Q: What does r²SCAN on HSE06 geometries give for platinum on the zinc site in wurtzite zinc monoxide (charge +2, spin 1, about C3v symmetry, nucleus: Pt with 5 O at 2.00 to 2.03 Å, part of the defect and with the most spin) (remark: transition-metal guests' couplings missed their lab check; the ground state is unsure; the orbital term is left out, and may be large; in a test radical the isotropic part was over 25% off the all-electron value)?
A: The axial ¹⁹⁵Pt hyperfine coupling b (A∥ = a + 2b) is -238 MHz.